crystal, symmetry, functional, remark, hole eff. mass (directional harmonic avg.) [m_0]
ordered AgIn0.5Ga0.5F3, No. 12, DFT (PBEsol), doubtful: two programs disagree under PBEsol, 1.024